DFT results

[transition-state theory on HSE06-D3(BJ)//r2SCAN+rVV10] α-cristobalite SiO2(101) with 4.9 single silanols per nm², reaction O-Sn(tBu)(NMe2)2* + H2O → O-Sn(tBu)(NMe2)(OH)* + HNMe2 (co-reactant's ligand exchange; following O-H* + Sn(tBu)(NMe2)3 → O-Sn(tBu)(NMe2)2* + HNMe2; the grafted Sn is bonded to one O of the surface), 1.63 nm² cell (remark: r2SCAN+rVV10 missed its lab check on barriers; the products lie above the transition state): common logarithm of the rate coefficient in s⁻¹ for reaction from the adsorbed state at T = 400 °C = 9.2
[transition-state theory on rev-vdW-DF2//r2SCAN+rVV10] β-Si₃N₄(0001) (NH₂: 6.0 nm⁻², NH: 6.0 nm⁻²), etch step (*N)2(*NH)SiH + HF(g) + H2O(g) → (*N)2(*NH)SiF + H2(g) + H2O(g) (HF replacing H, with H2O as the proton's relay), 1.50 nm² cell (remark: r2SCAN+rVV10 missed its lab check on barriers; a higher saddle may lie on the way): common logarithm of the rate coefficient in s⁻¹ for crossing the barrier from the adsorbed state at 25 °C = -19.4, common logarithm of the rate coefficient in s⁻¹ for crossing the barrier from the adsorbed state at 250 °C = -5.6, common logarithm of the rate coefficient in s⁻¹ for crossing the barrier from the adsorbed state at 600 °C = 1.8
[transition-state theory on RPBE//r2SCAN+rVV10] otherwise hydrogen-covered germanium (001)-(2×1) surface, reaction SiH2Cl* + H* → SiH2* + HCl(g) (elimination from an adsorbed fragment; the group's Cl leaves with the other site's H) at the two atoms of one dimer (Ge-SiH2Cl and Ge-H), 2.56 nm² cell (remark: not checked against measurements; a lower path may exist): log10 kIS→TS (k in s⁻¹, IS = start of the path) at 300 °C = -7.8, log10 kIS→TS (k in s⁻¹, IS = start of the path) at 400 °C = -4.6, log10 kIS→TS (k in s⁻¹, IS = start of the path) at 500 °C = -2.2